First-principles data

When Ni2GeP in Pnma, orthorhombic is calculated with r²SCAN, the electrons per atom (filled shells, P 3p) is 3.7 and the band centre from the Fermi level (filled shells, P 3p) is -5.00 eV.
When RbSrZnCl5 in C2/c is calculated with r2SCAN+rVV10, the electrons per atom (filled shells, Rb 4p) is 6.0, the band centre from the valence band top (filled shells, Rb 4p) is -8.19 eV, the electrons per atom (filled shells, Zn 3d) is 10, the band centre from the valence band top (filled shells, Zn 3d) is -4.58 eV, the electrons per atom (filled shells, Cl 3p) is 5.8 and the band centre from the valence band top (filled shells, Cl 3p) is -0.90 eV.
We ran r²SCAN on Ag7SiF12 in R-3, rhombohedral and found that its electrons per atom (filled shells, Ag 4d) is 9.8, its band centre from the Fermi level (filled shells, Ag 4d) is -1.83 eV, its electrons per atom (filled shells, Si 3p) is 0.6, its band centre from the Fermi level (filled shells, Si 3p) is -6.92 eV, its electrons per atom (filled shells, F 2p) is 5.7 and its band centre from the Fermi level (filled shells, F 2p) is -4.33 eV.
We ran r²SCAN on Cu2InGaSe4 in I-4 and found that its electrons per atom (filled shells, Cu 3d) is 9.8, its band centre from the valence band top (filled shells, Cu 3d) is -1.80 eV, its electrons per atom (filled shells, In 5s) is 1.1, its band centre from the valence band top (filled shells, In 5s) is -6.66 eV, its electrons per atom (filled shells, In 5p) is 1.5 and its electrons per atom (filled shells, Ga 4s) is 1.1.